Crystal & Symmetry & System & Method & Computed bandgap energy [eV] & experimental value \\
\hline
CNZr$_4$ & Cmmm & (010) slab, 15.3 Å film & DFT (PBE) & 0.00 & - \\
γ-In$_2$S$_3$ & - & - & HSE06@PBE & 1.26 & In2S3 (γ, P-3m1): optical gap = 1.44 eV (300 K, Sb-doped, absorption) \\
YVS6 & Pm & sheet, 1 layer & rVV10 & 0.00 & - \\
CaMg & R$\bar{3}$m & - & AM05 & 0.00 & - \\
AlCs$_2$GaS$_4$ & C2 & - & PBE0@PBE & 5.05 & - \\
GeMoSi & I4mm & (100) slab, 11.4 Å film & DFT (PBE) & 0.00 & - \\
Ga2BiSbTe6 & - & sheet & PBE0@PBE & 1.85 & - \\
zinc-blende Si$_{0.5}$Ge$_{0.5}$ & - & - & PBE0@PBE & 1.69 & Si0.5Ge0.5 (alloy, amorphous): optical gap = 1.45 eV (film, hydrogenated a-Si,Ge:H, about 50 at.% Ge, glow discharge, Tauc plot) \\
Cl$_4$K$_2$Mg & I4/mmm & (100) slab, 4.9 Å film & HSE06@PBE & 6.04 & - \\
wurtzite AlAs & - & (11$\bar{2}$0) slab, 10.0 Å film & GLLB-SC & 2.82 & bulk AlAs (F-43m): band gap = 2.17 eV (300 K) \\
Sn2GeSi & R3m & (11-20) surface, 8.6 Å film, hydrogen-capped & hybrid DFT (HSE06) & 1.66 & - \\
Co$_2$O$_6$SnTi & R3 & - & DFT-LDA & 0.00 & - \\